TbMnAsTe (Pmmn) by r²SCAN+rVV10 (remark: 4f moments left out) => magnetic moment per atom 0.0 Bohr magnetons per atom